At the DFT (r2SCAN) level, Y$_3$Sc$_3$Al$_2$N$_8$ (space group R3m) (uniaxially strained by -1.5% along [1$\bar{1}$00]) shows an energy relative to the unstrained cell of 2.419 meV/atom and a uniaxial stress, positive in tension of -4.458 GPa.
According to PET-MAD-S 1.6 (machine-learned potential), Ca2LaNbO6 (space group P21/c) (-1% uniaxial strain along [001]) has an energy relative to the unstrained cell of 0.571 meV/atom and a uniaxial stress, positive in tension of -1.316 GPa.
At the MACE-MPA-0 (machine-learned potential) level, Co$_4$Pt$_5$Cu (space group P4/mmm) ((001)-plane biaxial strain: +3%) shows an energy relative to the unstrained cell of 18.62 meV/atom and a mean in-plane stress, positive in tension of 6.867 GPa.
According to SevenNet-0 (machine-learned potential), YAgSn (space group P6$_3$mc) ((0001)-plane biaxial strain: +3.6%) has an energy relative to the unstrained cell of 21.53 meV/atom and a mean in-plane stress, positive in tension of 3.663 GPa.
At the DFT (r2SCAN) level, In$_5$GaSb$_6$ (space group C222) ((010)-plane biaxial strain: +1%) shows an energy relative to the unstrained cell of 1.170 meV/atom and a mean in-plane stress, positive in tension of 0.576 GPa.
At the DFT (PBEsol) level, ilmenite-type LN (applied [1$\bar{1}$00]–[0001] shear of +5.4%) shows an energy relative to the unstrained cell of 2.055 meV/atom and a shear stress of 1.064 GPa.
According to PET-OMat-S (machine-learned potential), Hf3IrPdIn3 (space group P-6) (-1% biaxial strain in the (11-20) plane) has an energy relative to the unstrained cell of 2.116 meV/atom and a mean in-plane stress, positive in tension of -1.708 GPa.
At the MACE-MPA-0 (machine-learned potential) level, EuAgTeF (space group P4/nmm) (uniaxially strained by +3% along [110]) shows an energy relative to the unstrained cell of 3.297 meV/atom and a uniaxial stress, positive in tension of 1.480 GPa.
At the PET-MAD-S 1.6 (machine-learned potential) level, Y$_6$N$_5$F (space group C2/m) ((001)-plane biaxial strain: +1%) shows an energy relative to the unstrained cell of 3.112 meV/atom and a mean in-plane stress, positive in tension of 3.205 GPa.
According to hybrid DFT (HSE06), TiRuRhAl (space group F$\bar{4}$3m) ((110)-plane biaxial strain: +2.4%) has an energy relative to the unstrained cell of 20.67 meV/atom and a mean in-plane stress, positive in tension of 10.22 GPa.
According to EAM (force field), CoNi$_4$Al$_5$ (space group P3m1) ((0001)-plane biaxial strain: -3.6%) (remark: doubtful: it relaxed to a cell whose proportions differ from the given one's by over 8%) has an energy relative to the unstrained cell of 15.98 meV/atom and a mean in-plane stress, positive in tension of -5.825 GPa.
At the EAM (force field) level, Cu$_3$Al (space group P6$_3$/mmc) ((10$\bar{1}$0) biaxial strain, ε$_∥$ = -2.25%, ε$_⊥$ = 0) shows an energy relative to the unstrained cell of 19.32 meV/atom and a mean in-plane stress, positive in tension of -12.38 GPa.
At the PET-OMAD-S+D3(BJ) (machine-learned potential) level, VNbO$_5$ (space group P4/nmm) (uniaxially strained by +1.5% along [100]) shows an energy relative to the unstrained cell of 1.101 meV/atom and a uniaxial stress, positive in tension of 1.837 GPa.
At the rVV10 level, C2H12Ga2N2 (space group P21/c) (+0.75% shear strain between [001] and [010]) shows an energy relative to the unstrained cell of 0.023 meV/atom and a shear stress of 0.075 GPa.
At the vdW-DF2 level, NaLi3Au4Br8 (space group R-3m) (+2.4% biaxial strain in the (0001) plane, other dimensions held) shows an energy relative to the unstrained cell of 3.580 meV/atom and a mean in-plane stress, positive in tension of 0.736 GPa.
According to AM05, chalcopyrite silver aluminium selenide ((001)-plane biaxial strain: -0.5%) has an energy relative to the unstrained cell of 0.227 meV/atom and a mean in-plane stress, positive in tension of -0.291 GPa.